Relaxed structures from a DFT study of the etch step (*N)2(*NH)SiCl + Cl2(g) → (*N)(*NH)SiCl2 + *NCl (Cl2 breaking the Si-N back bond (to *N)) on β-Si3N4(0001) with 6.0 NH2 and 6.0 NH per nm²

They can include metastable forms, forms that only their symmetry keeps from distorting, and reference structures, such as a clean host or a free molecule. Many lattices were held, and may come from another functional. Learned potentials proposed many of the starting structures, and made any amorphous part.

A slab (3 Cl, 43 H, 68 N and 45 Si atoms), relaxed in r2SCAN+rVV10 with the first 60 atoms held:
159
Lattice="13.1581 0 0 -6.5791 11.3953 0 0 0 25" pbc="T T F"
H 10.907 0.976 6
H 6.859 1.361 6
H 1.971 1.461 6
H 4.328 4.775 6
H 0.28 5.159 6
H 8.55 5.26 6
H -2.251 8.573 6
H 6.859 8.958 6
H 1.971 9.058 6
H 4.546 1.866 6.36
H -0.657 2.727 6.36
H 9.269 3.005 6.359
H -2.033 5.664 6.36
H 5.922 6.525 6.36
H 2.689 6.803 6.359
H 4.546 9.463 6.36
H -0.657 10.323 6.36
H -3.89 10.602 6.359
N 8.772 0 7.197
Si 10.487 0.212 7.197
Si 7.731 1.379 7.197
Si 1.52 2.207 7.197
N -0.203 2.392 7.197
N 4.609 2.426 7.197
N 8.752 2.779 7.197
N 2.193 3.798 7.197
Si 3.908 4.011 7.197
Si 1.152 5.177 7.197
Si 8.099 6.006 7.197
N -1.97 6.225 7.197
N 6.376 6.191 7.197
N 2.173 6.577 7.197
N -4.386 7.597 7.197
Si -2.672 7.809 7.197
Si 7.731 8.975 7.197
Si 1.52 9.804 7.197
N -0.203 9.989 7.197
N 4.609 10.023 7.197
N -4.406 10.375 7.197
N 4.386 0 8.649
N 10.985 1.02 8.649
N 1.97 1.372 8.649
N 6.783 1.406 8.649
Si 5.059 1.591 8.649
Si -1.152 2.42 8.649
Si 9.251 3.586 8.649
N -2.193 3.799 8.649
N 4.406 4.818 8.649
N 0.203 5.205 8.649
N 8.549 5.171 8.649
Si -1.52 5.389 8.649
Si 5.427 6.218 8.649
Si 2.672 7.384 8.649
N 4.386 7.597 8.649
N -2.173 8.617 8.649
N 1.97 8.969 8.649
N 6.782 9.003 8.649
Si 5.059 9.188 8.649
Si -1.152 10.017 8.649
Si -3.908 11.183 8.649
N 8.773 0 10.129
Si 10.493 0.198 10.102
Si 7.74 1.389 10.102
Si 1.507 2.212 10.094
N -0.218 2.388 10.097
N 4.614 2.413 10.096
N 8.76 2.792 10.094
N 2.192 3.8 10.129
Si 3.914 4.001 10.101
Si 1.158 5.193 10.102
Si 8.085 6.007 10.102
N -1.962 6.211 10.093
N 6.36 6.189 10.093
N 2.181 6.591 10.095
N -4.385 7.597 10.129
Si -2.665 7.797 10.103
Si 7.736 8.985 10.102
Si 1.505 9.805 10.102
N -0.219 9.99 10.094
N 4.618 10.01 10.093
N -4.403 10.392 10.093
N 4.387 0.001 11.646
N 10.99 0.999 11.557
N 1.96 1.378 11.559
N 6.796 1.418 11.555
Si 5.078 1.585 11.553
Si -1.172 2.406 11.553
Si 9.244 3.603 11.555
N -2.193 3.798 11.646
N 4.409 4.803 11.553
N 0.214 5.219 11.555
N 8.531 5.175 11.555
Si -1.506 5.388 11.557
Si 5.417 6.208 11.556
Si 2.668 7.403 11.556
N 4.386 7.597 11.644
N -2.168 8.6 11.555
N 1.951 8.974 11.556
N 6.793 9.01 11.553
Si 5.076 9.183 11.556
Si -1.163 10.003 11.556
Si -3.908 11.188 11.555
N -0.164 2.422 12.942
N 4.563 2.461 12.929
N 8.753 2.726 12.935
N 6.421 6.217 12.937
N -2.018 6.254 12.935
N 2.172 6.528 12.937
N -0.157 10.017 12.935
N 4.561 10.049 12.934
N -4.41 10.313 12.921
Si 10.476 0.225 13.024
Si 7.725 1.364 13.02
Si 1.518 2.257 12.964
Si 3.904 4.036 13.022
Si 1.136 5.177 13.022
Si 8.116 6.006 13.021
Si -2.685 7.827 13.022
Si 7.718 8.958 13.02
Si 1.537 9.805 13.022
N 8.77 0 13.181
N 2.194 3.808 13.158
N 8.77 7.596 13.179
H 9.508 2.685 13.622
H -0.499 3.103 13.627
H -2.428 5.622 13.625
H 2.926 6.485 13.625
H 6.084 6.898 13.62
H 4.162 9.415 13.628
H -0.513 10.672 13.631
H 4.342 1.841 13.701
H -3.714 10.336 13.664
N 10.917 1.13 14.426
N 6.729 1.314 14.434
N 4.328 4.929 14.427
N 0.143 5.077 14.423
N 8.679 5.175 14.426
N -2.236 8.719 14.43
N 6.717 8.883 14.424
N 2.093 8.971 14.425
H 11.899 1.311 14.587
H 6.159 2.125 14.634
H 8.368 4.224 14.568
H 5.301 5.16 14.571
H -0.526 5.815 14.588
H 1.783 8.019 14.561
H -1.252 8.901 14.574
H 6.083 9.657 14.573
Cl 1.999 1.263 14.788
H 10.461 0.831 15.279
H 7.219 1.015 15.268
H 3.873 4.633 15.281
H 0.619 4.794 15.271
H 8.624 5.713 15.281
H -2.681 8.412 15.285
H 7.225 8.67 15.274
H 2.06 9.499 15.286
Cl 2.222 3.234 16.774
Cl 2.443 4.662 18.217

A slab (3 Cl, 43 H, 68 N and 45 Si atoms), relaxed in r2SCAN+rVV10 with the first 60 atoms held:
159
Lattice="13.1581 0 0 -6.5791 11.3953 0 0 0 25" pbc="T T F"
H 10.907 0.976 6
H 6.859 1.361 6
H 1.971 1.461 6
H 4.328 4.775 6
H 0.28 5.159 6
H 8.55 5.26 6
H -2.251 8.573 6
H 6.859 8.958 6
H 1.971 9.058 6
H 4.546 1.866 6.36
H -0.657 2.727 6.36
H 9.269 3.005 6.359
H -2.033 5.664 6.36
H 5.922 6.525 6.36
H 2.689 6.803 6.359
H 4.546 9.463 6.36
H -0.657 10.323 6.36
H -3.89 10.602 6.359
N 8.772 0 7.197
Si 10.487 0.212 7.197
Si 7.731 1.379 7.197
Si 1.52 2.207 7.197
N -0.203 2.392 7.197
N 4.609 2.426 7.197
N 8.752 2.779 7.197
N 2.193 3.798 7.197
Si 3.908 4.011 7.197
Si 1.152 5.177 7.197
Si 8.099 6.006 7.197
N -1.97 6.225 7.197
N 6.376 6.191 7.197
N 2.173 6.577 7.197
N -4.386 7.597 7.197
Si -2.672 7.809 7.197
Si 7.731 8.975 7.197
Si 1.52 9.804 7.197
N -0.203 9.989 7.197
N 4.609 10.023 7.197
N -4.406 10.375 7.197
N 4.386 0 8.649
N 10.985 1.02 8.649
N 1.97 1.372 8.649
N 6.783 1.406 8.649
Si 5.059 1.591 8.649
Si -1.152 2.42 8.649
Si 9.251 3.586 8.649
N -2.193 3.799 8.649
N 4.406 4.818 8.649
N 0.203 5.205 8.649
N 8.549 5.171 8.649
Si -1.52 5.389 8.649
Si 5.427 6.218 8.649
Si 2.672 7.384 8.649
N 4.386 7.597 8.649
N -2.173 8.617 8.649
N 1.97 8.969 8.649
N 6.782 9.003 8.649
Si 5.059 9.188 8.649
Si -1.152 10.017 8.649
Si -3.908 11.183 8.649
N 8.769 0.003 10.121
Si 10.49 0.203 10.109
Si 7.738 1.392 10.104
Si 1.497 2.203 10.11
N -0.219 2.389 10.105
N 4.61 2.407 10.099
N 8.756 2.792 10.095
Si 3.921 3.994 10.109
Si 1.157 5.195 10.11
Si 8.091 6.004 10.107
N -1.954 6.211 10.091
N 6.362 6.177 10.08
N 2.186 6.583 10.085
N -4.382 7.597 10.119
Si -2.662 7.795 10.102
Si 7.742 8.984 10.097
Si 1.504 9.81 10.1
N -0.22 9.99 10.093
N 4.618 10.018 10.083
N -4.406 10.401 10.088
N 2.193 3.795 10.205
Si 5.083 1.569 11.55
Si 5.421 6.23 11.529
Si 2.695 7.426 11.516
N 1.945 8.971 11.546
N 6.802 9.014 11.539
Si 5.091 9.192 11.535
N 10.989 0.986 11.571
N 1.945 1.38 11.591
N 6.798 1.429 11.565
Si -1.197 2.402 11.554
Si 9.234 3.609 11.558
N 10.956 3.794 11.603
N 4.42 4.792 11.572
N 0.222 5.228 11.576
N 8.518 5.176 11.559
Si -1.525 5.374 11.551
N 4.398 7.609 11.586
N -2.159 8.583 11.555
Si -1.157 9.985 11.559
Si -3.897 11.172 11.553
N -2.186 11.387 11.64
N 4.488 2.428 12.915
N -0.188 2.495 12.942
N 8.77 2.724 12.937
N -2.071 6.222 12.912
N 6.418 6.282 12.888
N 2.275 6.497 12.868
N -0.152 9.998 12.938
N 4.569 10.023 12.912
N -4.368 10.252 12.88
Si 7.748 1.365 13.029
Si 1.432 2.115 13.047
Si 8.095 6.006 13.045
Si -2.696 7.806 13.02
Si 7.723 8.936 13.011
Si 1.547 9.8 13.027
Si 10.49 0.192 13.062
Si 4.036 4.052 13.072
Si 1.07 5.35 13.071
N 8.772 7.581 13.157
N 2.194 11.39 13.15
N 2.169 3.818 13.516
H 6.093 6.977 13.563
H 4.253 9.387 13.64
H -3.689 10.282 13.637
H -0.51 10.642 13.643
H 4.351 1.819 13.715
H 9.355 2.952 13.745
H -2.2 5.595 13.712
H 2.891 6.635 13.663
H -0.682 2.877 13.762
H 5.554 5.27 14.33
H -0.385 6.514 14.297
N 6.741 1.325 14.436
N 4.616 4.897 14.415
N -2.23 8.667 14.437
N 6.732 8.87 14.414
N 2.092 8.962 14.426
N 8.282 5.219 14.543
N 0.246 5.741 14.491
N 11.047 0.768 14.56
H 7.851 4.304 14.595
H -1.254 8.882 14.587
H 6.124 9.643 14.643
H 12.051 0.733 14.691
Cl 1.808 0.998 14.727
H 6.22 2.163 14.662
H 1.668 8.089 14.712
H 10.726 1.641 14.974
H -0.31 5.047 14.999
H 9.194 5.129 14.987
H 7.191 8.502 15.237
H 2.297 9.547 15.226
H 7.234 1.005 15.262
Cl 2.128 3.862 15.314
H -2.669 8.338 15.288
Cl -2.103 3.843 15.403
H 4.355 4.659 15.356

A slab (3 Cl, 43 H, 68 N and 45 Si atoms), relaxed in r2SCAN+rVV10 with the first 60 atoms held:
159
Lattice="13.1581 0 0 -6.5791 11.3953 0 0 0 25" pbc="T T F"
H 10.907 0.976 6
H 6.859 1.361 6
H 1.971 1.461 6
H 4.328 4.775 6
H 0.28 5.159 6
H 8.55 5.26 6
H -2.251 8.573 6
H 6.859 8.958 6
H 1.971 9.058 6
H 4.546 1.866 6.36
H -0.657 2.727 6.36
H 9.269 3.005 6.359
H -2.033 5.664 6.36
H 5.922 6.525 6.36
H 2.689 6.803 6.359
H 4.546 9.463 6.36
H -0.657 10.323 6.36
H -3.89 10.602 6.359
N 8.772 0 7.197
Si 10.487 0.212 7.197
Si 7.731 1.379 7.197
Si 1.52 2.207 7.197
N -0.203 2.392 7.197
N 4.609 2.426 7.197
N 8.752 2.779 7.197
N 2.193 3.798 7.197
Si 3.908 4.011 7.197
Si 1.152 5.177 7.197
Si 8.099 6.006 7.197
N -1.97 6.225 7.197
N 6.376 6.191 7.197
N 2.173 6.577 7.197
N -4.386 7.597 7.197
Si -2.672 7.809 7.197
Si 7.731 8.975 7.197
Si 1.52 9.804 7.197
N -0.203 9.989 7.197
N 4.609 10.023 7.197
N -4.406 10.375 7.197
N 4.386 0 8.649
N 10.985 1.02 8.649
N 1.97 1.372 8.649
N 6.783 1.406 8.649
Si 5.059 1.591 8.649
Si -1.152 2.42 8.649
Si 9.251 3.586 8.649
N -2.193 3.799 8.649
N 4.406 4.818 8.649
N 0.203 5.205 8.649
N 8.549 5.171 8.649
Si -1.52 5.389 8.649
Si 5.427 6.218 8.649
Si 2.672 7.384 8.649
N 4.386 7.597 8.649
N -2.173 8.617 8.649
N 1.97 8.969 8.649
N 6.782 9.003 8.649
Si 5.059 9.188 8.649
Si -1.152 10.017 8.649
Si -3.908 11.183 8.649
N 8.754 0.023 10.099
Si 10.468 0.213 10.1
Si 7.733 1.417 10.11
Si 1.504 2.22 10.112
N -0.219 2.38 10.113
N 4.602 2.406 10.099
N 8.765 2.814 10.115
Si 3.916 4.003 10.123
Si 1.152 5.195 10.135
Si 8.088 5.989 10.106
N -1.932 6.213 10.111
N 6.362 6.174 10.083
N 2.172 6.594 10.087
N 8.775 7.577 10.111
Si -2.663 7.789 10.098
Si 7.737 8.947 10.082
Si 1.511 9.828 10.087
N -0.214 9.986 10.087
N 4.601 10.028 10.071
N -4.354 10.316 10.054
N 2.193 3.799 10.188
Si -3.816 11.138 11.436
N 1.963 1.27 11.494
Si 5.406 6.224 11.532
Si 2.682 7.451 11.511
N -2.201 8.638 11.54
N 1.967 9.012 11.529
N 6.781 9.058 11.514
Si 5.06 9.202 11.519
N 10.943 0.996 11.56
N 6.788 1.455 11.566
Si 5.074 1.606 11.57
Si -1.18 2.365 11.569
Si 9.264 3.624 11.59
N 4.396 4.805 11.588
N 0.251 5.215 11.628
N 8.565 5.208 11.566
Si -1.485 5.387 11.591
N 4.394 7.618 11.577
Si -1.124 9.985 11.555
N -2.153 3.789 11.675
N -2.153 11.38 11.655
N -0.139 2.105 12.943
N 4.448 2.448 12.915
N -2.09 6.279 12.92
N 6.453 6.325 12.85
N 2.224 6.629 12.897
N -0.148 9.971 12.945
N 4.584 10.046 12.913
N -4.644 10.593 12.915
Si 1.227 1.133 13.01
Si 7.733 1.391 13.032
N 8.757 2.754 12.964
Si 8.128 6.101 13.015
Si -2.693 7.871 13.017
Si 7.63 9.007 13.007
Si 1.554 9.809 13.021
N 8.748 0.014 13.113
Si 10.458 0.202 13.057
Si 3.969 4.081 13.12
Si 1.134 5.364 13.147
N -4.396 7.728 13.105
N 2.24 4.037 13.613
H 2.918 6.697 13.636
H 6.04 6.85 13.616
H 4.228 9.408 13.625
H -0.492 10.644 13.632
H 4.184 1.828 13.675
H -2.164 5.67 13.741
H -3.968 10.553 13.69
H -0.554 2.435 13.82
H 9.338 2.979 13.779
H -0.389 6.554 14.338
N 6.714 1.31 14.423
N 4.73 4.894 14.411
H 5.724 5.052 14.396
N -2.304 8.797 14.411
N 6.736 8.95 14.449
N 2.136 9.028 14.436
N 8.344 5.37 14.538
N 0.231 5.775 14.519
N 10.939 0.738 14.599
H 6.107 2.098 14.608
H 7.919 4.451 14.608
H -1.338 9.006 14.621
H 1.757 8.139 14.733
H 6.038 9.624 14.714
H 11.91 0.611 14.855
Cl 1.745 1.049 15
H 10.648 1.635 14.987
H -0.296 5.074 15.039
H 9.264 5.267 14.965
H -2.806 8.52 15.246
H 7.16 8.476 15.234
H 2.296 9.648 15.221
H 7.206 1.048 15.269
H 4.361 4.792 15.341
Cl -2.147 3.809 15.352
Cl 2.203 3.962 15.384

A slab (3 Cl, 43 H, 68 N and 45 Si atoms), relaxed in r2SCAN+rVV10 with the first 60 atoms held:
159
Lattice="13.1581 0 0 -6.5791 11.3953 0 0 0 25" pbc="T T F"
H 10.907 0.976 6
H 6.859 1.361 6
H 1.971 1.461 6
H 4.328 4.775 6
H 0.28 5.159 6
H 8.55 5.26 6
H -2.251 8.573 6
H 6.859 8.958 6
H 1.971 9.058 6
H 4.546 1.866 6.36
H -0.657 2.727 6.36
H 9.269 3.005 6.359
H -2.033 5.664 6.36
H 5.922 6.525 6.36
H 2.689 6.803 6.359
H 4.546 9.463 6.36
H -0.657 10.323 6.36
H -3.89 10.602 6.359
N 8.772 0 7.197
Si 10.487 0.212 7.197
Si 7.731 1.379 7.197
Si 1.52 2.207 7.197
N -0.203 2.392 7.197
N 4.609 2.426 7.197
N 8.752 2.779 7.197
N 2.193 3.798 7.197
Si 3.908 4.011 7.197
Si 1.152 5.177 7.197
Si 8.099 6.006 7.197
N -1.97 6.225 7.197
N 6.376 6.191 7.197
N 2.173 6.577 7.197
N -4.386 7.597 7.197
Si -2.672 7.809 7.197
Si 7.731 8.975 7.197
Si 1.52 9.804 7.197
N -0.203 9.989 7.197
N 4.609 10.023 7.197
N -4.406 10.375 7.197
N 4.386 0 8.649
N 10.985 1.02 8.649
N 1.97 1.372 8.649
N 6.783 1.406 8.649
Si 5.059 1.591 8.649
Si -1.152 2.42 8.649
Si 9.251 3.586 8.649
N -2.193 3.799 8.649
N 4.406 4.818 8.649
N 0.203 5.205 8.649
N 8.549 5.171 8.649
Si -1.52 5.389 8.649
Si 5.427 6.218 8.649
Si 2.672 7.384 8.649
N 4.386 7.597 8.649
N -2.173 8.617 8.649
N 1.97 8.969 8.649
N 6.782 9.003 8.649
Si 5.059 9.188 8.649
Si -1.152 10.017 8.649
Si -3.908 11.183 8.649
N 8.76 0.023 10.097
Si 10.472 0.21 10.094
Si 7.737 1.412 10.107
Si 1.509 2.226 10.106
N -0.215 2.394 10.106
N 4.603 2.41 10.091
N 8.763 2.817 10.11
Si 3.924 4.006 10.129
Si 1.158 5.197 10.127
Si 8.081 5.99 10.101
N -1.93 6.212 10.107
N 6.355 6.184 10.092
N 2.172 6.6 10.102
N 8.77 7.575 10.12
Si -2.667 7.789 10.094
Si 7.724 8.944 10.092
Si 1.519 9.825 10.095
N -0.206 9.986 10.075
N 4.599 10.021 10.085
N -4.364 10.312 10.053
N 2.2 3.804 10.19
Si -3.817 11.139 11.426
N 10.941 1.024 11.534
N 1.97 1.269 11.475
Si 5.076 1.587 11.546
N -2.201 8.651 11.523
N 1.969 9.026 11.547
N 6.772 9.051 11.531
Si -1.119 9.993 11.536
N 6.788 1.446 11.554
Si -1.171 2.379 11.561
Si 9.255 3.613 11.589
N 4.414 4.802 11.6
N 0.246 5.178 11.61
N 8.559 5.202 11.561
Si -1.486 5.39 11.585
Si 5.403 6.235 11.551
Si 2.647 7.452 11.55
N 4.371 7.618 11.633
Si 5.043 9.212 11.558
N -2.157 11.371 11.622
N -2.162 3.795 11.709
N -0.11 2.108 12.919
N 4.439 2.407 12.877
N -2.079 6.315 12.9
N 6.466 6.339 12.873
N 2.116 6.623 12.928
N -0.156 9.995 12.92
N 4.613 10.113 12.935
N -4.655 10.628 12.927
Si 10.457 0.258 13.031
Si 1.262 1.136 13.002
Si 7.711 1.377 13.033
N 8.729 2.759 12.968
Si 8.151 6.124 12.98
Si -2.686 7.91 13.003
Si 7.618 9.032 13.032
N 8.758 0.021 13.122
Si 4.047 4.038 13.136
Si 1.12 5.263 13.128
N -4.391 7.75 13.111
Si 1.54 9.817 13.06
H -2.508 5.7 13.596
H 6.088 6.941 13.605
H -0.532 10.623 13.629
H 4.34 1.818 13.696
H 9.487 2.678 13.655
N 2.341 4.067 13.664
H 2.732 6.807 13.716
H -3.977 10.581 13.7
H -0.401 2.584 13.769
H 4.483 9.581 13.8
H 5.9 4.922 14.216
H -0.767 5.91 14.319
N 10.827 1.18 14.444
N 6.689 1.31 14.418
N -0.032 5.222 14.381
N 8.695 5.32 14.399
N -2.3 8.843 14.392
H 8.457 4.343 14.511
N 4.981 4.58 14.456
N 6.782 8.931 14.488
N 1.899 9.059 14.518
H -1.335 9.03 14.625
H 11.791 1.141 14.749
H 6.196 2.151 14.696
H 1.501 8.169 14.77
H 6.041 9.497 14.92
Cl 1.843 1.185 14.968
H 10.322 0.739 15.216
H 7.123 0.878 15.226
H 4.583 5.113 15.214
H 7.252 8.409 15.215
H -2.836 8.614 15.219
H 2.643 9.359 15.16
H 0.271 5.068 15.327
H 8.631 5.82 15.275
Cl 2.372 4.139 15.436
Cl 4.4 9.896 16.265

A slab (3 Cl, 43 H, 68 N and 45 Si atoms), relaxed in r2SCAN+rVV10 with the first 60 atoms held:
159
Lattice="13.1581 0 0 -6.5791 11.3953 0 0 0 25" pbc="T T F"
H 10.907 0.976 6
H 6.859 1.361 6
H 1.971 1.461 6
H 4.328 4.775 6
H 0.28 5.159 6
H 8.55 5.26 6
H -2.251 8.573 6
H 6.859 8.958 6
H 1.971 9.058 6
H 4.546 1.866 6.36
H -0.657 2.727 6.36
H 9.269 3.005 6.359
H -2.033 5.664 6.36
H 5.922 6.525 6.36
H 2.689 6.803 6.359
H 4.546 9.463 6.36
H -0.657 10.323 6.36
H -3.89 10.602 6.359
N 8.772 0 7.197
Si 10.487 0.212 7.197
Si 7.731 1.379 7.197
Si 1.52 2.207 7.197
N -0.203 2.392 7.197
N 4.609 2.426 7.197
N 8.752 2.779 7.197
N 2.193 3.798 7.197
Si 3.908 4.011 7.197
Si 1.152 5.177 7.197
Si 8.099 6.006 7.197
N -1.97 6.225 7.197
N 6.376 6.191 7.197
N 2.173 6.577 7.197
N -4.386 7.597 7.197
Si -2.672 7.809 7.197
Si 7.731 8.975 7.197
Si 1.52 9.804 7.197
N -0.203 9.989 7.197
N 4.609 10.023 7.197
N -4.406 10.375 7.197
N 4.386 0 8.649
N 10.985 1.02 8.649
N 1.97 1.372 8.649
N 6.783 1.406 8.649
Si 5.059 1.591 8.649
Si -1.152 2.42 8.649
Si 9.251 3.586 8.649
N -2.193 3.799 8.649
N 4.406 4.818 8.649
N 0.203 5.205 8.649
N 8.549 5.171 8.649
Si -1.52 5.389 8.649
Si 5.427 6.218 8.649
Si 2.672 7.384 8.649
N 4.386 7.597 8.649
N -2.173 8.617 8.649
N 1.97 8.969 8.649
N 6.782 9.003 8.649
Si 5.059 9.188 8.649
Si -1.152 10.017 8.649
Si -3.908 11.183 8.649
N 8.767 0.012 10.102
Si 10.48 0.217 10.095
Si 7.742 1.4 10.094
N -0.218 2.383 10.115
N 4.601 2.424 10.078
N 8.77 2.801 10.1
Si 3.903 4.014 10.118
Si 1.156 5.183 10.126
Si 8.086 5.993 10.097
N -1.942 6.21 10.103
N 6.361 6.189 10.082
N 2.175 6.59 10.092
N 8.77 7.579 10.121
Si -2.669 7.793 10.095
Si 7.73 8.955 10.085
Si 1.509 9.821 10.089
N -0.216 9.992 10.087
N 4.603 10.029 10.079
N -4.359 10.32 10.064
Si 1.503 2.183 10.164
N 2.187 3.782 10.202
N 10.953 1.023 11.547
N 6.782 1.414 11.525
Si 5.076 1.625 11.534
N 8.572 5.185 11.542
Si 5.405 6.251 11.53
Si 2.663 7.433 11.536
N -2.212 8.656 11.53
N 1.949 8.998 11.536
N 6.762 9.033 11.514
Si 5.044 9.227 11.546
Si -1.147 10.017 11.545
Si -3.855 11.145 11.472
N 4.402 0.011 11.648
N 1.904 1.239 11.578
Si -1.123 2.371 11.6
Si 9.269 3.599 11.57
N 4.359 4.871 11.556
N 0.235 5.211 11.604
Si -1.496 5.381 11.576
N 4.378 7.638 11.629
N -2.151 3.778 11.715
N 4.637 2.574 12.859
N 8.703 2.755 12.94
N -2.086 6.302 12.888
N 6.463 6.28 12.852
N 2.165 6.611 12.929
N -0.178 9.983 12.941
N 4.574 10.115 12.935
Si 10.413 0.264 13.012
Si 7.684 1.381 12.999
N -0.066 2.148 12.974
Si 8.143 6.067 12.972
Si -2.702 7.887 12.997
Si 7.608 8.961 13.003
Si 1.521 9.807 13.008
N -4.652 10.512 12.954
N 8.715 0.009 13.109
Si 4.006 4.127 13.088
Si 1.105 5.286 13.113
N -4.403 7.691 13.119
Si 1.256 1.049 13.228
H 4.343 1.948 13.607
H 9.46 2.677 13.625
N 2.278 4.033 13.584
H -2.466 5.683 13.606
H 2.915 6.603 13.619
H 6.078 6.863 13.595
H -0.522 10.668 13.617
H 4.23 9.476 13.653
H -3.948 10.452 13.703
H -0.506 2.498 13.821
H -0.707 6.102 14.323
N 10.657 1.235 14.42
N 6.692 1.285 14.408
N 4.675 4.983 14.415
N 8.677 5.27 14.402
N -0.009 5.378 14.399
N -2.312 8.795 14.398
N 6.634 8.777 14.401
N 2.103 9.026 14.431
H 8.42 4.301 14.53
H 5.678 5.074 14.465
Cl 2.95 1.087 14.64
H 6.088 2.059 14.645
H -1.353 9.037 14.598
H 1.768 8.099 14.65
H 6.105 9.591 14.687
H 11.561 1.183 14.881
H 9.942 1.04 15.112
Cl 0.251 0.348 15.227
H 7.143 0.911 15.232
H 7.179 8.459 15.195
H -2.829 8.569 15.236
Cl 2.162 3.857 15.341
H 4.259 4.822 15.319
H 0.31 5.232 15.34
H 8.636 5.792 15.267
H 2.135 9.61 15.256

A slab (3 Cl, 43 H, 68 N and 45 Si atoms), relaxed in r2SCAN+rVV10 with the first 60 atoms held:
159
Lattice="13.1581 0 0 -6.5791 11.3953 0 0 0 25" pbc="T T F"
H 10.907 0.976 6
H 6.859 1.361 6
H 1.971 1.461 6
H 4.328 4.775 6
H 0.28 5.159 6
H 8.55 5.26 6
H -2.251 8.573 6
H 6.859 8.958 6
H 1.971 9.058 6
H 4.546 1.866 6.36
H -0.657 2.727 6.36
H 9.269 3.005 6.359
H -2.033 5.664 6.36
H 5.922 6.525 6.36
H 2.689 6.803 6.359
H 4.546 9.463 6.36
H -0.657 10.323 6.36
H -3.89 10.602 6.359
N 8.772 0 7.197
Si 10.487 0.212 7.197
Si 7.731 1.379 7.197
Si 1.52 2.207 7.197
N -0.203 2.392 7.197
N 4.609 2.426 7.197
N 8.752 2.779 7.197
N 2.193 3.798 7.197
Si 3.908 4.011 7.197
Si 1.152 5.177 7.197
Si 8.099 6.006 7.197
N -1.97 6.225 7.197
N 6.376 6.191 7.197
N 2.173 6.577 7.197
N -4.386 7.597 7.197
Si -2.672 7.809 7.197
Si 7.731 8.975 7.197
Si 1.52 9.804 7.197
N -0.203 9.989 7.197
N 4.609 10.023 7.197
N -4.406 10.375 7.197
N 4.386 0 8.649
N 10.985 1.02 8.649
N 1.97 1.372 8.649
N 6.783 1.406 8.649
Si 5.059 1.591 8.649
Si -1.152 2.42 8.649
Si 9.251 3.586 8.649
N -2.193 3.799 8.649
N 4.406 4.818 8.649
N 0.203 5.205 8.649
N 8.549 5.171 8.649
Si -1.52 5.389 8.649
Si 5.427 6.218 8.649
Si 2.672 7.384 8.649
N 4.386 7.597 8.649
N -2.173 8.617 8.649
N 1.97 8.969 8.649
N 6.782 9.003 8.649
Si 5.059 9.188 8.649
Si -1.152 10.017 8.649
Si -3.908 11.183 8.649
N 8.774 0 10.127
Si 10.493 0.201 10.102
Si 7.741 1.389 10.101
Si 1.507 2.212 10.097
N -0.219 2.387 10.098
N 4.616 2.413 10.094
N 8.759 2.794 10.095
N 2.191 3.799 10.124
Si 3.913 4 10.102
Si 1.158 5.192 10.102
Si 8.085 6.005 10.104
N -1.964 6.209 10.095
N 6.361 6.191 10.096
N 2.179 6.593 10.096
N -4.385 7.597 10.135
Si -2.662 7.795 10.104
Si 7.739 8.984 10.095
Si 1.506 9.804 10.104
N -0.219 9.986 10.093
N 4.621 10.012 10.095
N -4.405 10.392 10.092
Si 5.083 1.583 11.549
Si -3.901 11.198 11.545
N 10.991 0.999 11.559
N 1.957 1.377 11.562
N 6.8 1.414 11.554
Si -1.169 2.405 11.556
Si 9.244 3.603 11.558
N 10.965 3.796 11.649
N 4.408 4.798 11.553
N 0.214 5.22 11.556
N 8.533 5.179 11.561
Si -1.505 5.385 11.559
Si 5.409 6.205 11.554
Si 2.661 7.405 11.558
N 4.381 7.596 11.642
N -2.167 8.594 11.56
N 1.952 8.978 11.558
N 6.791 9.005 11.551
Si 5.066 9.181 11.554
Si -1.161 10 11.556
N -2.188 11.394 11.637
N -0.162 2.418 12.945
N 4.567 2.452 12.921
N 8.751 2.726 12.938
N -2.019 6.248 12.94
N 6.423 6.228 12.926
N 2.169 6.533 12.94
N -0.159 10.014 12.935
N 4.577 10.048 12.942
N -4.38 10.298 12.904
Si 10.476 0.224 13.025
Si 7.726 1.36 13.02
Si 1.524 2.248 12.984
Si 3.905 4.022 13.025
Si 1.141 5.175 13.022
Si 8.11 5.998 13.033
Si -2.675 7.822 13.031
Si 7.756 8.949 12.972
Si 1.535 9.801 13.033
N 2.195 3.81 13.141
N 8.769 7.59 13.202
N 2.194 11.392 13.179
H 9.506 2.684 13.624
H -0.497 3.1 13.629
H -2.415 5.615 13.636
H 2.908 6.524 13.644
H 4.173 9.416 13.637
H -3.685 10.329 13.647
H -0.514 10.669 13.632
H 4.346 1.839 13.698
H 5.978 6.695 13.712
N 10.917 1.12 14.43
N 6.731 1.302 14.433
N 4.349 4.868 14.434
N 0.154 5.07 14.43
N 8.652 5.172 14.442
N -2.236 8.714 14.441
N 2.088 8.992 14.433
H 6.216 10.012 14.363
N 6.81 9.189 14.471
H 11.894 1.326 14.589
H 6.156 2.105 14.646
H 8.354 4.214 14.569
H -0.495 5.823 14.612
H 1.853 8.035 14.642
H -1.253 8.906 14.581
H 5.309 5.057 14.671
Cl 2.008 1.301 14.793
H 7.452 9.356 15.243
H 10.462 0.82 15.283
H 7.212 0.978 15.262
H 0.646 4.796 15.271
H 3.759 4.845 15.252
H 8.572 5.701 15.301
H -2.663 8.378 15.295
H 2.272 9.525 15.269
Cl 5.313 8.029 15.617
Cl 3.765 7.07 16.847
